Computed values

Task: estimate the B1WC result for ordered Zn₀.₅Cd₀.₅Se [Pmn2₁] (remark: doubtful: it includes the strain energy of another functional's geometry).
Answer: energy of mixing from ZnSe and CdSe in the P42/mnm structure 20.43 meV/atom

Q: What does r2SCAN give for Pt₇Hf(100) [I4/mmm] (film 9.9 angstroms in thickness)?
A: The density of states within about 0.2 eV of the Fermi level is 0.811 states/eV per atom.

Task: estimate the r2SCAN result for neutral O at an interstitial site in Cu₅Ni₂Co [Pm] (32 atoms per supercell).
Answer: largest shift of a host atom 0.177 Å

Q: What does r²SCAN+rVV10 give for As₂PS₆ [P3̄1m]?
A: The volume is 20.3 Å³/atom.

Task: estimate the HSE06 result for a (110) film of Cs2In2As2S (about 12 Å thick (on the ordered crystal's own axes), with Rb for the outermost Cs).
Answer: calculated band gap 1.69 eV

Task: estimate the PET-OMat-S (machine-learned potential) result for FeZrHf₅As₂ [Amm2].
Answer: bulk modulus 129 GPa

Q: What does r2SCAN give for Si-site Ge (4-fold site) in AlPt₄La₂Si₃ [C222] (on 1 of 9 sublattice sites)?
A: The density of states within about 0.4 eV of the Fermi level is 0.488 states/eV per atom.

Q: What does r2SCAN give for ZnNiTi₄ [P4/mmm]?
A: The density of states within about 0.2 eV of the Fermi level is 0.727 states/eV per atom.

Task: estimate the PET-OMAD-S (machine-learned potential) result for CaBa₂B₂Se₆ [C2/m].
Answer: shear modulus (Hill average) 14.49 GPa, Young's modulus (Hill average) 38.12 GPa, highest zone-centre vibration of the computed cell 739.8 cm⁻¹, Poisson's ratio (Hill average) 0.315, longitudinal speed of sound in a polycrystal 3.415 km/s and transverse speed of sound in a polycrystal 1.773 km/s

Q: What does r2SCAN give for Mn₅Ta₄Ti [P4/mmm]?
A: The lowest optical phonon at the zone centre (negative if imaginary) is 51.72 cm⁻¹.

Task: estimate the PBEsol result for La substituting for Sr in SrPt2Si [P3212] (1 in 9).
Answer: substitution energy -0.59 eV

Q: What does r2SCAN give for PdHfSi(010) [P2₁/m] (film 3.9 angstroms in thickness)?
A: The electron affinity is 4.34 eV.

Q: What does LDA give for ordered Cs₁.₅Rb₀.₅CdSnTe₄ [P222] (remark: doubtful: it includes the strain energy of another functional's geometry)?
A: The formation energy is -0.65 eV/atom.

Task: estimate the HSE06 result for a neutral H interstitial in Hf3P [Cmcm] (24-atom cell, Hf-rich) (remark: doubtful: it includes the strain energy of another functional's geometry).
Answer: formation energy -0.50 eV

Q: What does r²SCAN+rVV10 give for Sc3InGaN5 [Imm2]?
A: The electron effective mass is 0.36 m_e.

Task: estimate the HSE06 result for KTlSe2 [I4/mcm].
Answer: lattice constant a 8.204 Å, lattice constant c 7.135 Å, density 5.551 g/cm³, mean distance to the nearest neighbour 2.891 Å and mean distance from K to its 10 nearest neighbours 3.531 Å

Task: estimate the mBEEF result for L10 CdPd(110) (film 4.2 angstroms in thickness).
Answer: calculated band gap 0.00 eV

Task: estimate the LDA result for Pb₃S₂Se(100) [Immm] (film 8.4 angstroms in thickness).
Answer: electron affinity 3.68 eV

Task: estimate the HSE06 result for the neutral Sn vacancy in Sn₂CuNiPd₄ [Pmmm] (32 atoms per supercell).
Answer: density of states within about 0.4 eV of the Fermi level 0.236 states/eV per atom

Q: What does r2SCAN give for a (112̄0) surface slab of RuRbF₆ (thickness ≈ 8 Å, Br substituted for the outermost F)?
A: The ionization potential is 7.23 eV.

Task: estimate the HSE06+D3(BJ) result for Te-site Bi in ordered HfSe₁.₅Te₀.₅ [C2/m] (on 1 of 4 sublattice sites).
Answer: density of states within about 0.4 eV of the Fermi level 0.144 states/eV per atom

Q: What does OFR2 give for Zn₃BeSeS₃ [R3m]?
A: The formation energy is -0.90 eV/atom.

Task: estimate the PET-OMat-S (machine-learned potential) result for ordered AgHg₂In₀.₅Ga₀.₅Se₄ [Pm].
Answer: shear modulus (Hill average) 14.49 GPa, Young's modulus (Hill average) 39.09 GPa, highest zone-centre vibration of the computed cell 226.6 cm⁻¹, energy of mixing from AgHg2InSe4 and AgHg2GaSe4 in the Ama2 structure 2.404 meV/atom, Poisson's ratio (Hill average) 0.349 and longitudinal speed of sound in a polycrystal 3.085 km/s

Task: estimate the r2SCAN result for Zn-site Al in ordered Cd₀.₅Zn₀.₅Te [R3m] (on 1 of 7 sublattice sites) (remark: doubtful).
Answer: substitution energy 1.04 eV